Computed values

- WNbIr2Co4 [Amm2]: PET-OMat-S (machine-learned potential) bulk modulus 262 GPa
- IrCo2Al [P4/mmm]: PBEsol bulk modulus 243 GPa
- Mg3Cd5O8 [Pm]: SevenNet-0 (machine-learned potential) bulk modulus 96 GPa
- Sc4AlN5 [R-3m]: MACE-MPA-0 (machine-learned potential) bulk modulus 209 GPa
- SrAu2S4 [I41/a]: SevenNet-0 (machine-learned potential) bulk modulus 50 GPa
- CaCd2ZnO4 [P3m1]: PET-OMat-S (machine-learned potential) bulk modulus 91 GPa
- zinc silicon nitride [P3m1]: revPBE+D3(BJ) bulk modulus 179 GPa
- Ba2TiPbO6 [Fm-3m]: PBEsol bulk modulus 147 GPa
- B2 AlRu: PBEsol bulk modulus 221 GPa; vs lab value: bulk modulus = 208 GPa
- Cd2AsBr [P3m1]: AM05 bulk modulus 25 GPa
- SrCaAsBr [P4/mmm]: WC bulk modulus 42 GPa
- FeRu [Pm-3m]: PET-OMat-S (machine-learned potential) bulk modulus 183 GPa
- ZrSiC2 [P3m1]: SevenNet-0 (machine-learned potential) bulk modulus 183 GPa
- WRu3 [Pm-3m], on the lattice of NbRu3: PBE bulk modulus 281 GPa
- B2 NiMn [Pm-3m], on the lattice of NiGa: MACE-MPA-0 (machine-learned potential) bulk modulus 169 GPa
- NiCo2Te4 [Fd-3m]: PET-OMat-S (machine-learned potential) bulk modulus 86 GPa